Computed values

Within HSE06 hybrid DFT, BaAg2SnTeSe3 in P1 is found to have a calculated smallest direct gap of 0.86 eV, a calculated SOC-corrected band gap of 0.87 eV and a calculated minimum direct band gap with spin-orbit coupling of 0.87 eV.